Simulation summary

r2SCAN run on La4Ti5Si4O22 (C2/m) finished: formation energy per atom = -3.39 eV atom⁻¹
vdW-DF3-opt2 run on GaGeSe (R-3m, no. 166) finished: formation energy per atom = -0.36 eV atom⁻¹
r2SCAN run on Hf3Zr5N8 (R-3m) finished: formation energy per atom = -1.92 eV atom⁻¹
r²SCAN+rVV10 run on CaPtP (Pmc21) finished: formation energy per atom = -1.27 eV atom⁻¹
r2SCAN run on Ti3TlC (Pm-3m, no. 221) finished: formation energy per atom = -0.53 eV atom⁻¹
r²SCAN0 run on Ba2Sn3O8 (P21/m) finished: formation energy per atom = -2.12 eV atom⁻¹
r2SCAN run on Cu2MgSiSe2S2 (C2, no. 5) finished: formation energy per atom = -0.74 eV atom⁻¹
r2SCAN run on CuZn2AlSe4 (I-42m, no. 121) finished: formation energy per atom = -0.80 eV atom⁻¹
r2SCAN run on MnFe2Ga3 (C2/m) finished: formation energy per atom = -0.15 eV atom⁻¹
r²SCAN+rVV10 run on Ag2MgSnSe2S2 (C2, no. 5) finished: formation energy per atom = -0.61 eV atom⁻¹
r2SCAN run on La3Cu2 (R-3) finished: formation energy per atom = -0.08 eV atom⁻¹
r²SCAN+rVV10 run on Cs2K (I4/mmm, no. 139), NSP calculation finished: formation energy per atom = 0.01 eV atom⁻¹
r2SCAN run on Mn2ZnC (P63/mmc) finished: formation energy per atom = -0.08 eV atom⁻¹
r²SCANh run on NdBiO2Cl2 (P4mm, no. 99) finished: formation energy per atom = -2.42 eV atom⁻¹
r²SCAN+rVV10 run on Tl4PbSe3 (I4/mcm, no. 140) finished: formation energy per atom = -0.48 eV atom⁻¹
HSE06+D3 run on CdS (P6_222, no. 180) finished: formation energy per atom = -0.67 eV atom⁻¹ [expt.: CdS (P63mc): formation enthalpy = -144 kJ/mol (298 K)]
r2SCAN run on CuSn2As3 (Cc, no. 9) finished: formation energy per atom = -0.10 eV atom⁻¹
r2SCAN run on sigma-phase Nb2Rh finished: formation energy per atom = -0.36 eV atom⁻¹
r²SCANh run on AgCdAlTe3 (C222) finished: formation energy per atom = -0.52 eV atom⁻¹
r2SCAN run on ScOs3B2 (P6/mmm, no. 191) finished: formation energy per atom = -0.34 eV atom⁻¹
r2SCAN run on Ti5Mo3 (R-3m, no. 166) finished: formation energy per atom = -0.09 eV atom⁻¹
r2SCAN run on Hf4CdZn (Cmmm, no. 65) finished: formation energy per atom = -0.12 eV atom⁻¹
HSE06 run on KInTe2 (I4/mcm) finished: formation energy per atom = -0.84 eV atom⁻¹
vdW-DF3-opt2 run on Sr4N2Cl5 (Immm) finished: formation energy per atom = -2.10 eV atom⁻¹
r2SCAN run on Li2Sn2S3 (C2/m) finished: formation energy per atom = -0.89 eV atom⁻¹
r²SCAN+rVV10 run on MgCd2Te3 (Imm2, no. 44) finished: formation energy per atom = -0.69 eV atom⁻¹
r²SCAN+rVV10 run on AgBi2Se3Cl (C2/m, no. 12) finished: formation energy per atom = -0.51 eV atom⁻¹
r2SCAN run on Ta2Ru3Pd3 (Pmmm, no. 47) finished: formation energy per atom = -0.32 eV atom⁻¹
r²SCAN+rVV10 run on Bi2SeS2 (R-3m, no. 166) finished: formation energy per atom = -0.41 eV atom⁻¹
r2SCAN run on TiRuSbO6 (P312, no. 149) finished: formation energy per atom = -1.97 eV atom⁻¹
r2SCAN run on TiGeO4 (Cmmm, no. 65) finished: formation energy per atom = -2.56 eV atom⁻¹
r2SCAN run on TiTa4 (R-3m, no. 166) finished: formation energy per atom = 0.04 eV atom⁻¹